Computed values

Formula & Space group & System & Theory & Electron effective mass m* [m₀] \\
\hline
Al$_{7}$N$_{2}$P$_{3}$As$_{2}$ & No. 44 & - & DFT (PBEsol) & 0.19 \\
indium orthoniobate (InNbO$_{4}$) & No. 65 & - & DFT (PBEsol) & 0.64 \\
Pb2HfZrO6 & P4mm & +2% biaxial strain in the (100) plane & DFT (LDA) & 0.34 \\
InScO$_{3}$ & No. 9 & - & DFT (PBEsol) & 0.39 \\